Calculated properties

We ran rev-vdW-DF2//r2SCAN+rVV10 on GaN(0001), with OH on three in four of the top Ga atoms and H2O on the rest, after replacing 1.0 OH per nm² by F (1.05 nm² cell) (remark: the polar slab has an unscreened field; the starting surface has a lower form) and found that its ΔE$_{vac}$ vs. the unmodified surface (referenced to the potential deep in the slab) is 0.16 eV. When N$_2$H$_4$* dissociation to NH$_2$NH* and H* on the Ru(0001) surface at a Cp precoverage of 1.3 nm⁻² (simulation cell of 1.59 nm² in the surface plane) is calculated with harmonic transition-state theory on r2SCAN+rVV10//rev-vdW-DF2 (remark: the same calculation in rev-vdW-DF2 missed its lab check on clean surfaces' barriers; any barrier to entering the layer is left out), the log10 of the reactive sticking coefficient at 300 °C, neglecting site blocking by the layer is 0.0.